PBEsol predicts that ZnY2ScN (P4/mmm) has a calculated E_gap of 0.00 eV. HSE06 predicts that rhombohedral AlGaIn6As8 (R3m) has a calculated E_gap of 0.51 eV. In experiments on ZnTiO3 (R-3), the band gap is 3.1 eV. HSE06 gives ilmenite-type zinc metatitanate (R-3) a calculated E_gap of 4.86 eV. HSE06 gives orthorhombic In3NAs2 (Imm2) a calculated E_gap of 0.00 eV. HSE06 predicts that W2HfSi2C5 (P3m1) has a calculated E_gap of 0.00 eV. HSE06 predicts that triclinic Au2SrSiSSe3 (P1) has a calculated E_gap of 2.10 eV. HISS predicts that orthorhombic Pt2CsFr3H4 (Amm2) (-1.5% equibiaxial strain in (100)) has a calculated E_gap of 2.29 eV. Experimentally, Co2B (I4/mcm) has a band gap of 0 eV (a metal, no gap). r2SCAN+rVV10 gives Co2B (C2/m) a calculated E_gap of 0.00 eV.